Simulation summary

cubic NiSi2 (nickel disilicide) in Fm-3m, no. 225, substitutional Cd impurity at the Si site (Cd_{Si}), 1 in 32
functional: r2SCAN
lattice parameter a: 5.403 Å
mean distance between the dopant and its 4 nearest neighbours: 2.513 Å
ΔV_atom/V_atom: 1.293 %

Fe2NiB2 in P4/mbm, Al substituting for Fe, 1 in 16
functional: PBEsol
lattice parameter a: 5.295 Å
cell length c: 2.968 Å
mean distance between the dopant and its 6 nearest neighbours: 2.252 Å
ΔV_atom/V_atom: 0.929 %

CoPt4Ni2Cu in P4mm, Mn substituting for Ni (site 2 of 2), 25% Mn
functional: PBEsol
lattice parameter a: 2.694 Å
cell length c: 14.42 Å
mean distance between the dopant and its 12 nearest neighbours: 2.645 Å
ΔV_atom/V_atom: 0.752 %

ScTi2Ru3 in P4/mmm, Pt substituting for Ru (next to 6 Ru and 8 Ti), 1 in 12
functional: r2SCAN
lattice parameter a: 3.106 Å
cell length c: 9.418 Å
mean distance between the dopant and its 14 nearest neighbours: 2.875 Å
ΔV_atom/V_atom: 0.828 %